Calculations on Zn on Ge's site in rutile GeO2 [P42/mnm] (charge -1, spin 1/2, about D2h symmetry, nucleus: Ge with 6 O at 1.87 to 1.91 Å, 5.74 Å from the atom with the most spin, mean of 2 alike) with r²SCAN on HSE06 geometries (remark: the isotropic part lacks core polarization) yield an isotropic hyperfine coupling A_iso of the ⁷³Ge nucleus of 0.77 MHz and a ⁷³Ge dipolar hyperfine constant T (A∥ = a_iso + 2T) of -0.01 MHz.

Calculations on the Bi–vacancy pair (Bi_Ge–V_Ge) in diamond-cubic germanium [#227] (at the measured lattice, charge 0, spin 1/2, about Cs symmetry, nucleus: Ge with 3 Ge at 2.46 to 2.49 Å, 3.59 Å from the atom with the most spin) with r²SCAN on HSE06 geometries (remark: probably depends on the cell's size; sensitive to the k-mesh; rough, as it's sensitive to the k-mesh; the isotropic part lacks core polarization) yield an isotropic hyperfine coupling A_iso of the ⁷³Ge nucleus of 0.99 MHz and a ⁷³Ge dipolar hyperfine constant T (A∥ = a_iso + 2T) of 1.06 MHz.